Computed values

r2SCAN meta-GGA predicts that YHSe in P-6m2 (at 300 K) has an ω at 50% κph accumulation of 113 cm⁻¹ and an ω at 90% κph accumulation of 159 cm⁻¹.